crystal; case; theory; remark; on-site spring constant k_min of yttrium in the most compliant direction [eV/Å²]; intermediate principal on-site spring constant k_mid of yttrium [eV/Å²]; on-site force constant of Y along the stiffest direction [eV/Å²]
4H-SiC; Y_{C} center, 4H, C k site, +3 charge state, off-center Y, resembling a vacancy–interstitial pair; GGA-PBEsol; "from a small supercell, whose images affect the defect strongly; sensitive to a small gap between the defect's levels"; 9.8; 16.2; 34.9